Q: What does DFT-r2SCAN give for Ti4InGa5 in P4/m?
A: The absorption cross section per unit volume of a small sphere in water from 400 to 700 nm is 13 μm²/μm³ and the absorption cross section per unit volume of a small sphere in water from 700 to 1350 nm is 5.2 μm²/μm³.

Task: estimate the DFT-r2SCAN result for tetragonal Pt2AgZn2 in P4/mbm, no. 127.
Answer: absorption cross section per unit volume of a small sphere in water from 400 to 700 nm 22 μm²/μm³ and absorption cross section per unit volume of a small sphere in water from 700 to 1350 nm 4.9 μm²/μm³

Task: estimate the DFT-r2SCAN result for hexagonal Y4C2TeSe in P-6m2, no. 187.
Answer: absorption cross section per unit volume of a small sphere in water from 400 to 700 nm 13 μm²/μm³ and absorption cross section per unit volume of a small sphere in water from 700 to 1350 nm 3.6 μm²/μm³

Q: What does DFT-r2SCAN give for trigonal BaMgPd2Ga2 in P-3m1, no. 164?
A: The absorption cross section per unit volume of a small sphere in water from 400 to 700 nm is 33 μm²/μm³ and the absorption cross section per unit volume of a small sphere in water from 700 to 1350 nm is 5.0 μm²/μm³.

Q: What does DFT-r2SCAN give for rhombohedral WPd2Au in R-3m, no. 166?
A: The absorption cross section per unit volume of a small sphere in water from 400 to 700 nm is 14 μm²/μm³ and the absorption cross section per unit volume of a small sphere in water from 700 to 1350 nm is 3.4 μm²/μm³.

Task: estimate the DFT-r2SCAN result for tetragonal MgCrB4 in I-4m2, no. 119.
Answer: absorption cross section per unit volume of a small sphere in water from 400 to 700 nm 13 μm²/μm³ and absorption cross section per unit volume of a small sphere in water from 700 to 1350 nm 6.5 μm²/μm³

Task: estimate the DFT-r2SCAN result for monoclinic Ca3Ni4Zn2 in C2/m, no. 12.
Answer: absorption cross section per unit volume of a small sphere in water from 400 to 700 nm 20 μm²/μm³ and absorption cross section per unit volume of a small sphere in water from 700 to 1350 nm 6.2 μm²/μm³

Task: estimate the DFT-r2SCAN result for tetragonal LaPt2Au4 in I4/mmm, no. 139.
Answer: absorption cross section per unit volume of a small sphere in water from 400 to 700 nm 19 μm²/μm³ and absorption cross section per unit volume of a small sphere in water from 700 to 1350 nm 4.3 μm²/μm³

Task: estimate the DFT-r2SCAN result for hexagonal TiAgAl6 in P-6m2, no. 187.
Answer: absorption cross section per unit volume of a small sphere in water from 400 to 700 nm 8.7 μm²/μm³ and absorption cross section per unit volume of a small sphere in water from 700 to 1350 nm 3.4 μm²/μm³

Q: What does DFT-r2SCAN give for tetragonal VNiRhZn in P4mm, no. 99?
A: The absorption cross section per unit volume of a small sphere in water from 400 to 700 nm is 10 μm²/μm³ and the absorption cross section per unit volume of a small sphere in water from 700 to 1350 nm is 4.2 μm²/μm³.

Q: What does DFT-r2SCAN give for orthorhombic SrLaGa4 in Immm, no. 71?
A: The absorption cross section per unit volume of a small sphere in water from 400 to 700 nm is 16 μm²/μm³ and the absorption cross section per unit volume of a small sphere in water from 700 to 1350 nm is 6.0 μm²/μm³.

Task: estimate the DFT-r2SCAN result for monoclinic ZrTa5C5 in C2/m, no. 12.
Answer: absorption cross section per unit volume of a small sphere in water from 400 to 700 nm 14 μm²/μm³ and absorption cross section per unit volume of a small sphere in water from 700 to 1350 nm 5.8 μm²/μm³

Q: What does DFT-r2SCAN give for monoclinic LaPtSnSi in P21/m, no. 11?
A: The absorption cross section per unit volume of a small sphere in water from 400 to 700 nm is 15 μm²/μm³ and the absorption cross section per unit volume of a small sphere in water from 700 to 1350 nm is 6.9 μm²/μm³.

Q: What does DFT-r2SCAN give for tetragonal Pt2CrAl in P4/mmm, no. 123?
A: The absorption cross section per unit volume of a small sphere in water from 400 to 700 nm is 13 μm²/μm³ and the absorption cross section per unit volume of a small sphere in water from 700 to 1350 nm is 3.5 μm²/μm³.

Task: estimate the DFT-r2SCAN result for tetragonal BaZn2GaSn in I4mm, no. 107.
Answer: absorption cross section per unit volume of a small sphere in water from 400 to 700 nm 13 μm²/μm³ and absorption cross section per unit volume of a small sphere in water from 700 to 1350 nm 7.1 μm²/μm³

Q: What does DFT-r2SCAN give for tetragonal YIn2Sn in I-4m2, no. 119?
A: The absorption cross section per unit volume of a small sphere in water from 400 to 700 nm is 9.1 μm²/μm³ and the absorption cross section per unit volume of a small sphere in water from 700 to 1350 nm is 3.6 μm²/μm³.